First-principles data

the gas-phase dissociative ionization e⁻ + InH(NH3) → InH + NH3⁺ + 2 e⁻ | B2GP-PLYP-D3(BJ)//ωB97X-D3(BJ) (remark: not checked against measurements) | thermochemical threshold energy at 0 K: 10.42 eV
the gas-phase dissociative electron attachment e⁻ + CF3COMe → CF3CO⁻ + CH3, parent molecule: 1,1,1-trifluoroacetone | ωB97M-V//ωB97X-D3(BJ) (remark: not checked against measurements) | thermochemical threshold energy at 0 K: 2.23 eV
dissociative ionization of gaseous HfOI2 into HfOI + I⁺ + 2 e⁻ by electron impact | ωB97M-V//ωB97X-D3(BJ) (remark: not checked against measurements; includes a large, rough spin-orbit shift) | thermochemical threshold energy at 0 K: 13.90 eV
gas-phase dissociative electron attachment e⁻ + SiMe(NH2)2 → SiMe(NH2) + NH2⁻ | ωB97M-V//ωB97X-D3(BJ) (remark: not checked against measurements) | thermochemical threshold energy at 0 K: 2.01 eV
dissociative ionization of gaseous Si(O)H into SiO + H⁺ + 2 e⁻ by electron impact | PBE0-D3(BJ)//ωB97X-D3(BJ) (remark: not checked against measurements) | thermochemical threshold energy at 0 K: 14.68 eV
gas-phase ion-pair formation e⁻ + BH(OMe) → B(OMe)⁺ + H⁻ + e⁻ | CCSD(T)//ωB97X-D3(BJ) (remark: not checked against measurements) | thermochemical threshold energy at 0 K: 10.60 eV
gas-phase DI channel e⁻ + MoCl5 → 2e⁻ + MoCl4⁺ + Cl | PBE0-D3(BJ)//ωB97X-D3(BJ) (remark: not checked against measurements) | thermochemical threshold energy at 0 K: 10.66 eV
ion-pair production in the gas phase (e + GeF2(NH2)2 → GeF(NH2)2⁺ + F⁻ + e) | ωB97M-V//ωB97X-D3(BJ) (remark: not checked against measurements) | thermochemical threshold energy at 0 K: 9.29 eV
ion-pair production in the gas phase (e + SiHBrI2 → SiHBrI⁺ + I⁻ + e) | ωB97M-V//ωB97X-D3(BJ) (remark: not checked against measurements) | thermochemical threshold energy at 0 K: 7.50 eV
ion-pair production in the gas phase (e + OF2 → OF⁺ + F⁻ + e) | ωB97M-V//ωB97X-D3(BJ) (remark: not checked against measurements) | thermochemical threshold energy at 0 K: 10.99 eV
gas-phase dissociative ionization e⁻ + La(iPrCp) → La + iPrCp⁺ (rearranged) + 2 e⁻ | PBE0-D3(BJ)//ωB97X-D3(BJ) (remark: not checked against measurements; a ground state's spin is unsure; an atom's spin-orbit lowering may be too small) | thermochemical threshold energy at 0 K: 11.02 eV
reaction ZrF(OH)3(g) + e⁻ → ZrF(OH)2(g) + OH⁺(g) + 2e⁻ | PBE0-D3(BJ)//ωB97X-D3(BJ) (remark: not checked against measurements) | thermochemical threshold energy at 0 K: 18.23 eV
gas-phase DEA reaction WO2H2 + e⁻ → W(O)H2 + O⁻ | r2SCAN-D4//ωB97X-D3(BJ) (remark: not checked against measurements) | thermochemical threshold energy at 0 K: 6.20 eV
dissociative ionization of gaseous GeH2F into GeHF + H⁺ + 2 e⁻ by electron impact | B2GP-PLYP-D3(BJ)//ωB97X-D3(BJ) (remark: not checked against measurements) | thermochemical threshold energy at 0 K: 15.38 eV
Co(SiH3)(CO)2⁻ + CO⁺ ion-pair channel of gas-phase Co(SiH3)(CO)3 under electron impact | PBE0-D3(BJ)//ωB97X-D3(BJ) (remark: not checked against measurements; the double hybrid and the other functionals disagree) | thermochemical threshold energy at 0 K: 13.54 eV
gas-phase dissociative electron attachment e⁻ + TiCl4(NMe3) → TiCl3(NMe3)⁻ + Cl | B2GP-PLYP-D3(BJ)//ωB97X-D3(BJ) (remark: not checked against measurements) | thermochemical threshold energy at 0 K: 1.84 eV